Computed values

trigonal NbWRh6 (space group No. 164) by PET-OMat-S (machine-learned potential) => volume per atom 14.6 Å3/atom
monoclinic La3Ru2Si3 (space group No. 12) by r²SCAN+D3(BJ) => volume per atom 22.8 Å3/atom
monoclinic Sc6AsP2Sb3 (space group No. 12), -0.5% biaxial strain in the (010) plane by DFT (PBEsol) => volume per atom 21.2 Å3/atom
tetragonal AgPbSeF (space group No. 129) by PET-MAD-S 1.6 (machine-learned potential) => volume per atom 20.3 Å3/atom
tetragonal Sc2MnFeIr2Al2 (space group No. 115) by rVV10 => volume per atom 15.1 Å3/atom
monoclinic Pb3Sn2CdS6 (space group No. 12) by PET-OMAD-S (machine-learned potential) => volume per atom 24.0 Å3/atom
orthorhombic MgSc5Mn3Ni3 (space group No. 44) by HSE06 hybrid DFT (remark: doubtful) => volume per atom 17.9 Å3/atom
orthorhombic Zn5Ir6Al (space group No. 71), +1% uniaxial strain along [100] by SevenNet-0 (machine-learned potential) => volume per atom 14.0 Å3/atom